Simulation summary

monoclinic (P21/c) HfO2 with Si on 6.25% of the cation sites, clamped to the polar phase's (111) plane at -2% biaxial strain, in its own lowest orientation, one quasi-random Hf30Si2O64 cell by r²SCAN+rVV10 (remark: the monoclinic phase is strongly distorted) → average effective coordination number of Si 4.9, mean bond distance of Si to its bonded neighbours 1.741 angstrom, average effective coordination number of Hf 6.3, mean bond distance of Hf to its bonded neighbours 2.104 angstrom, average effective coordination number of O 3.0, mean bond distance of O to its bonded neighbours 2.064 angstrom